| crystal | space group | system | method | remark | result |
|---|---|---|---|---|---|
| alpha-quartz germanium oxide | P3121 | Mg incorporated on the Ge sublattice, ground-state configuration in each charge state | DFT-HSE06 | not checked against measurements | formation energy change ΔE_form at the VBM for defect charge -2 and a -1.5% hydrostatic change in cell volume 32 meV; formation energy change ΔE_form at the VBM for defect charge -2 and a +1.5% hydrostatic change in cell volume -39 meV; change in defect formation energy at -2% biaxial strain in the (001) plane for charge state -2, with the Fermi level at the VBM 38 meV; change in defect formation energy at +2% biaxial strain in the (001) plane for charge state -2, with the Fermi level at the VBM -123 meV; strain-induced shift in formation energy for the lowest-energy defect orientation, uniaxial stress along [100], -1% strain, q = -2, EF = E_VBM 0 meV; strain-induced shift in formation energy for the lowest-energy defect orientation, uniaxial stress along [100], +1% strain, q = -2, EF = E_VBM -33 meV |
| α-quartz silicon dioxide | - | Cu in an interstitial position paired with C incorporated on the O sublattice, ground-state configuration in each charge state | DFT-HSE06 | the supercell may bias an open shell's anisotropy; not checked against measurements | ΔE^f (q = 0, hydrostatic, ΔV/V0 = -1.5%) 83 meV; ΔE^f (q = 0, hydrostatic, ΔV/V0 = +1.5%) -78 meV; change in defect formation energy at -2% biaxial strain in the (001) plane for charge state 0 229 meV; change in defect formation energy at +2% biaxial strain in the (001) plane for charge state 0 -196 meV; E_form(ε = -1%) − E_form(ε = 0), uniaxial σ ∥ [100], q = 0, lowest-energy orientation 42 meV; E_form(ε = +1%) − E_form(ε = 0), uniaxial σ ∥ [100], q = 0, lowest-energy orientation -67 meV |